Q: What does HSE06-D3(BJ)//r2SCAN+rVV10 give for the etch step (*O)3SiBr + HF(g) → (*O)3SiF + HBr(g) (HF replacing Br) on single-silanol-terminated (101) surface of α-cristobalite SiO2 with a hydroxyl density of 4.9 nm⁻² (1.63 nm² slab model) (remark: not checked against measurements)?
A: The energy of adsorption before reaction (negative = favourable) is -0.58 eV.